With GGA-PBE, we obtain for tetragonal ZrSn2GeO8 in I-4, No. 82 (remark: doubtful: the cell and its end members may not have kept one structure) an energy of mixing from Zr3GeO8 and Sn3GeO8 in the I-42m structure of 6.181 meV/atom.